DFT results

With HSE06, we obtain for Y2BiO2 (I4/mmm) (remark: doubtful: it includes the strain energy of another functional's geometry) a formation energy from the elements of -2.90 eV per atom.

With PET-MAD-S 1.6 (machine-learned potential), we obtain for HfZrTi2Ge8 (Pmm2) (SL with (m, n) = (1, 1)) a compression modulus of 105 GPa.